## lithium germanide LiGe (I41/amd)
r²SCAN results
intermediate principal plasma energy normalized to the largest: 1
solar absorption efficiency of a flat surface: 38 %
daylight transmittance at a film thickness of 10 nm: 17 %
plasmonic FOM (−Re ε/Im ε) at 633 nm: 0.00
633 nm reflectivity: 56 %
ΔR between polarizations at 633 nm: 11 points

## TaW (Fd-3m), wavelength: 633, thickness: 10
r²SCAN results
intermediate principal plasma energy normalized to the largest: 1
633 nm reflectivity: 56 %
plasmonic FOM (−Re ε/Im ε) at 633 nm: 0.03
CIELAB lightness: 79
CIELAB a*: 0.00
CIELAB b*: 2